Simulation summary

optB88-vdW//rev-vdW-DF2 gives the reaction CH3C(CH2)CH3* → CH3C(CH)CH3* + H* on Ru(10-11) (remark: the same calculation in rev-vdW-DF2 missed its lab check) an activation energy from the adsorbed reactant of 0.39 eV and a TS energy vs. gas-phase reactant of -1.09 eV.

r2SCAN meta-GGA predicts that an O atom (bonded to 3 In and 1 Ga; 3.23 Å from the defect) at an O vacancy holding two H (charge +2; as one H on metal and a hydroxyl; the missing O was bonded to 2 In and 1 Ga; nearest metals Ga at 1.9 Å, In at 2.0 Å, In at 2.3 Å, Ga at 3.3 Å and Zn at 3.6 Å) in a-InGaZnO4 obtained at a quenching rate of 3 K ps⁻¹ (remark: not checked against measurements; a learned potential made the glass; without the cell's charged background, about 0.2 eV higher per unit of positive charge; with the core hole its sign may differ) has an initial-state ΔBE(O 1s) vs. the O mean in the defect-free film of 0.27 eV and an O 1s binding energy shift without final-state effects, relative to the same atom in the absence of the defect of 0.06 eV.

r²SCAN+rVV10 gives tetragonal (P42/nmc) HfO2 with Gd on 6.25% of the cation sites and Ta on 6.25% of the cation sites (stress-free, one quasi-random Hf28Gd2Ta2O64 cell) (remark: this method missed its lab check; the tetragonal cell is distorted, and is tetragonal only on average) an energy above the polar orthorhombic phase (Pca2_1) of 52.8 meV per formula unit.

scalar-relativistic PBE0 predicts that an isolated pair of neutral Cl and Cd atoms (lowest electronic state found, classical scattering by the repulsive part of the potential, by centre-of-mass energy) (remark: not checked against measurements; the basis may hold a barely bound electron too tightly) has a momentum-transfer cross section at 3000 eV of 0.636 Å².

HSE06 hybrid DFT gives an O vacancy near the interface of amorphous HfO2 on amorphous In3GaZn2O8 (4.4 Å into the amorphous HfO2 from interface 1, at a site bonded to 3 Hf) (remark: one site in one model; shallow levels aren't counted; the defect moves or rebonds away from this site; a lower structure may be missing) a stable charge q between the valence and conduction band edges of a-In3GaZn2O8 of 2 e.

r²SCAN+rVV10 predicts that SO2 on fluorinated monoclinic HfO2(-111) with 18.3 F/nm² (non-dissociative adsorption, θ = 0.76 nm⁻²) (remark: the surface is metastable, as it has a lower form; a bond of the surface opens) has a slab deformation energy of 0.40 eV, an adsorbate contribution to the deformation energy of 0.03 eV, an interaction energy of the deformed adsorbate and surface of -1.15 eV, a non-local dispersion part of the adsorption energy of -0.26 eV, a ZPE change on adsorption of 0.05 eV and a highest harmonic wavenumber of the adsorbate of 1349 cm^-1.

scalar-relativistic MP2 predicts that a pair of neutral Br and Kr atoms in vacuum (vs. E_cm, classical scattering on the repulsive part of V(r), lowest state found) (remark: not checked against measurements) has a momentum-transfer cross section at 100 eV of 4.73 Å², a momentum-transfer cross section at 300 eV of 2.83 Å² and a momentum-transfer cross section at 1000 eV of 1.48 Å².

harmonic transition-state theory on rev-vdW-DF2 predicts that the elementary step NH3* + F* → NH2* + HF* on Cu(111) (remark: this method missed its lab check on barriers) has a 200 °C forward rate constant per site at unit coverages, log10(k/s⁻¹) of 5.5, a 300 °C forward rate constant per site at unit coverages, log10(k/s⁻¹) of 6.7, a 400 °C forward rate constant per site at unit coverages, log10(k/s⁻¹) of 7.5 and a log10(k_rev/s⁻¹) at 300 °C, per site at unit coverages of 12.0.

r²SCAN+rVV10 predicts that the reaction N-H* + AlEt3 → N-AlEt2* + C2H6 (first ligand exchange) on β-Si3N4(0001) terminated with 6.0 NH2 and 6.0 NH groups per nm² (slab model with a 1.50 nm² lateral cell) (remark: this method missed its lab check on barriers) has a forward reaction barrier from the adsorbed state of 1.15 eV, an apparent activation energy (TS relative to the separated reactants) of -0.48 eV and an E_a,rev (from adsorbed products) of 1.22 eV.

CCSD(T)//PBE0-D3(BJ) predicts that the gas-phase reaction NbO(OtBu)3 → NbO(OH)(OtBu)2 + Me2C=CH2 (remark: not checked against measurements) has a ΔH‡ (298 K), one step of 228.6 kJ mol⁻¹.

HSE06-D3(BJ)//r²SCAN+rVV10 gives H2 adsorbed on amorphous Ta2O5 with 4.7 OH nm⁻² after the reaction O-H* + MoF6 → O-MoF5* + HF (1.27 nm² of surface per supercell) (remark: not checked against measurements; one patch of a glass that a learned potential made; the precursor's own reaction is doubtful; the slab has a lower form) a non-dissociative adsorption energy (negative if bound) of -0.11 eV.

transition-state theory with Eckart tunneling on PBE0-D3(BJ)//ωB97X-D3(BJ) (ωB97X-V for some structures) gives the gas-phase reaction MoOF4 + Si(OH)3(Si(OH)3) → MoO(Si(OH)3)F3 + SiF(OH)3 (second reactant: a molecular model of an oxygen vacancy, which is an Si-Si bond; surface modeled: silica) (remark: not checked against measurements; another of the model's groups binds in the highest saddle, which may lie too low) a log10 rate constant (cm3 molecule-1 s-1, 100 °C, high-P limit) of -25.6, a log10 rate constant (cm3 molecule-1 s-1, 200 °C, high-P limit) of -23.7, a log10 rate constant (cm3 molecule-1 s-1, 300 °C, high-P limit) of -22.3 and a log10 rate constant (cm3 molecule-1 s-1, 400 °C, high-P limit) of -21.4.

rev-vdW-DF2 gives AlH2Cp adsorbed on Al/Ir-terminated IrAl(110) (remark: a bond is so stretched that an adsorbate may be little more than its pieces) a minimum adsorbate–surface Al–Ir distance of 2.47 Å, a minimum Al-Al bond length between adsorbate and surface of 2.60 Å, a minimum adsorbate–surface C–Ir distance of 2.22 Å, a minimum adsorbate–surface C–Al distance of 2.31 Å, a minimum adsorbate–surface H–Ir distance of 1.65 Å and a maximum C-C bond length within the adsorbate of 1.52 Å.

optB88-vdW//rev-vdW-DF2 predicts that the reaction Ti(N(CH3)2)4* → Ti(N(CH3)2)3* + N(CH3)2* on Si-terminated C54-TiSi2(111) precovered with 17.6 Ti per nm² (1.82 nm² cell) (remark: the same calculation in rev-vdW-DF2 missed its lab check on clean surfaces' barriers; the barrier may be too high, as the path starts above the reactants' lowest state; the program warned about an electronic state) has a TS energy vs. gas-phase reactant of -3.01 eV.

r²SCAN-D4//ωB97X-D3(BJ) gives the electron-impact fragmentation of IrHCl gas into the cation IrH⁺ and the atomic anion Cl⁻ (remark: not checked against measurements) a minimum energy thermochemically required for the reaction at 0 K of 8.74 eV.

r2SCAN meta-GGA predicts that an O atom (bonded to 2 In and 1 Zn; to 2 In and 2 Zn without the defect; 3.73 Å from the defect) at interstitial H (charge +1; as a hydroxyl; nearest metals Zn at 2.5 Å, Zn at 2.6 Å, In at 2.7 Å, In at 3.0 Å and Zn at 3.3 Å) in amorphous mixed oxide of indium, gallium and zinc in the atomic proportions 5:1:6 (remark: not checked against measurements; a learned potential made the glass; without the cell's charged background, about 0.2 eV higher per unit of positive charge; with the core hole its sign may differ) has an initial-state ΔBE(O 1s) vs. the O mean in the defect-free film of 0.11 eV and an O 1s binding energy shift without final-state effects, relative to the same atom in the absence of the defect of -0.17 eV.